{"formula": "SbSe4Zr", "sg": "C2/m", "xc": "r²SCAN+rVV10", "exfoliation energy [meV/Å²]": 17.3, "exfoliation energy [meV/atom]": 74, "exfoliation energy from a better stacking [meV/Å²]": 17.7, "layer states at Fermi level [per eV per atom]": 0.37, "layer work function [eV]": 5.79}
{"formula": "RhSeF", "sg": "P3m1", "xc": "r²SCAN+rVV10", "exfoliation energy [meV/Å²]": 31.7, "exfoliation energy [meV/atom]": 105, "layer step in vacuum level [eV]": 1.85, "layer thickness between outermost nuclei [Å]": 2.39}
{"formula": "Mg4NiO4(OH)2", "sg": "P-3m1", "xc": "r²SCAN+U+rVV10", "exfoliation energy [meV/Å²]": 32.4, "exfoliation energy [meV/atom]": 19, "exfoliation energy from a better stacking [meV/Å²]": 40.4, "layer ionisation energy [eV]": 3.11, "layer electron affinity [eV]": 0.58}
{"formula": "Ba3InN", "sg": "P-1", "xc": "r²SCAN+rVV10", "exfoliation energy [meV/Å²]": 40.2, "exfoliation energy [meV/atom]": 235, "layer states at Fermi level [per eV per atom]": 0.38, "layer work function [eV]": 2.22, "layer net moment [μB per formula unit]": 0.53}
{"formula": "CaCl6Mn", "sg": "C2", "xc": "r²SCAN+U+rVV10", "exfoliation energy [meV/Å²]": 10.7, "exfoliation energy [meV/atom]": 49, "layer ionisation energy [eV]": 8.19, "layer electron affinity [eV]": 6.56, "layer net moment [μB per formula unit]": 3}
{"formula": "ILaN", "sg": "C2/m", "xc": "r²SCAN+rVV10", "exfoliation energy [meV/Å²]": 14.7, "exfoliation energy [meV/atom]": 37, "layer ionisation energy [eV]": 5.28}
{"formula": "IrSbS4", "sg": "C2/m", "xc": "r²SCAN+rVV10", "exfoliation energy [meV/Å²]": 18.6, "exfoliation energy [meV/atom]": 69, "exfoliation energy from a better stacking [meV/Å²]": 19.0}
{"formula": "IrTe4V", "sg": "Cm", "xc": "r²SCAN+rVV10", "exfoliation energy [meV/Å²]": 24.8, "exfoliation energy [meV/atom]": 100, "layer step in vacuum level [eV]": 0.01}
{"formula": "CuP15", "sg": "P-1", "xc": "r²SCAN+rVV10", "exfoliation energy [meV/Å²]": 24.7, "exfoliation energy [meV/atom]": 46, "layer ionisation energy [eV]": 5.60, "layer electron affinity [eV]": 3.99}
{"formula": "IrTe2", "sg": "P-1", "xc": "r²SCAN+rVV10", "exfoliation energy [meV/Å²]": 42.9, "exfoliation energy [meV/atom]": 190, "layer states at Fermi level [per eV per atom]": 0.47, "layer work function [eV]": 5.08, "layer thickness between outermost nuclei [Å]": 3.23}
{"formula": "ClHINp", "sg": "R3m", "xc": "r²SCAN+rVV10", "exfoliation energy [meV/Å²]": 13.9, "exfoliation energy [meV/atom]": 48, "layer step in vacuum level [eV]": 0.34}
{"formula": "I3Sb", "sg": "R-3", "xc": "r²SCAN+rVV10", "exfoliation energy [meV/Å²]": 12.7, "exfoliation energy [meV/atom]": 76, "layer ionisation energy [eV]": 6.30}
{"formula": "Ni5SiTe2", "sg": "I4/mmm", "xc": "r²SCAN+rVV10", "exfoliation energy [meV/Å²]": 29.6, "exfoliation energy [meV/atom]": 48, "layer states at Fermi level [per eV per atom]": 0.52, "layer work function [eV]": 4.21, "layer thickness between outermost nuclei [Å]": 6.70}
{"formula": "IrMgSr2", "sg": "R3m", "xc": "r²SCAN+rVV10", "exfoliation energy [meV/Å²]": 29.8, "exfoliation energy [meV/atom]": 130, "layer states at Fermi level [per eV per atom]": 0.68, "layer work function [eV]": 2.87, "layer thickness between outermost nuclei [Å]": 3.91}
{"formula": "Al2H4O9Si2", "sg": "Cc", "xc": "r²SCAN+rVV10", "exfoliation energy [meV/Å²]": 32.4, "exfoliation energy [meV/atom]": 44, "exfoliation energy without relaxing the layer [meV/Å²]": 64.3, "layer step in vacuum level [eV]": 1.90}
{"formula": "NaNbOBr4", "sg": "C2", "xc": "r²SCAN+rVV10", "exfoliation energy [meV/Å²]": 13.6, "exfoliation energy [meV/atom]": 55, "layer ionisation energy [eV]": 7.39, "layer electron affinity [eV]": 5.43}